| Compound | Case | Method | Remark | Intrinsic activation barrier (referenced to the adsorbed reactants) [eV] | Transition-state energy minus the sum of the isolated reactant energies [eV] | Energy barrier for the reverse reaction, starting from an intermediate [eV] |
|---|---|---|---|---|---|---|
| hydroxylated α-quartz SiO2(0001) (9.7 geminal silanols/nm²) | etch step (*O)2SiF2 + CH3F(g) → (*O)SiF3 + *OCH3 (CH3F breaking the Si-O back bond), lateral cell size: 1.44 nm² | HSE06-D3(BJ)//r2SCAN+rVV10 with a CCSD(T) cluster correction | r2SCAN+rVV10 missed its lab check on barriers | 3.55 | 3.14 | 1.62 |